As measured, unstrained ZnO (wurtzite, P63mc) has a band gap of 3.37 eV. According to DD-PBE0, wurtzite ZnO [P63mc] (-2% biaxial strain in the (10-10) plane) has a theoretical E_g (direct) of 2.954 eV.

At the DFT-PBEsol level, hexagonal CNbSiTi [#186] shows an electron-phonon resistivity at 300 K of 15 micro-ohm cm.